According to DD-PBE0 on HSE06 geometries, Ta on Ga's site in wurtzite GaN [P63mc] (charge +1, spin 1/2, about Cs symmetry) has an integrated spin density summed over all Ga sites of 0.12 electrons, an integrated spin density summed over all N sites of 0.20 electrons and an integrated spin density summed over all Ta sites of 0.67 electrons. At the r2SCAN on HSE06 geometries level, the Sn–vacancy complex (Sn_Ga–Vac_Ga) in monoclinic gallia (charge 0, spin 1, on the Ga site with 4 O at a mean 1.84 Å and the Ga site with 4 O at a mean 1.84 Å, about C2h symmetry) shows an integrated spin density summed over all Ga sites of -0.04 electrons, an integrated spin density summed over all O sites of 2.04 electrons and an integrated spin density summed over all Sn sites of 0.00 electrons.